beta-Si3N4, substitutional Mn impurity at the Si site, charge +1, spin 1, about Cs symmetry, nucleus: N with 2 Si at 1.75 to 1.76 Å and 1 Mn at 1.78 Å, 1.78 Å from the atom with the most spin, mean of 2 alike
functional: HSE06 hybrid DFT
smallest-magnitude principal value of the ¹⁴N hyperfine tensor: 1.53 MHz
¹⁴N A-tensor eigenvalue of intermediate magnitude: -2.70 MHz
¹⁴N hyperfine A-tensor eigenvalue with the largest absolute value: -6.83 MHz
core-polarization contribution to the ¹⁴N isotropic hyperfine coupling constant: -0.38 MHz

wurtzite GaN (P63mc), Sn on Ga's site next to a vacancy of Ga, charge -1, spin 1/2, about C1 symmetry, nucleus: N with 3 Ga at 1.92 to 1.93 Å, with the most spin
functional: HSE06 hybrid DFT
smallest-magnitude principal value of the ¹⁴N hyperfine tensor: -0.90 MHz
¹⁴N A-tensor eigenvalue of intermediate magnitude: -0.97 MHz
¹⁴N hyperfine A-tensor eigenvalue with the largest absolute value: 116 MHz
core-polarization contribution to the ¹⁴N isotropic hyperfine coupling constant: -39.8 MHz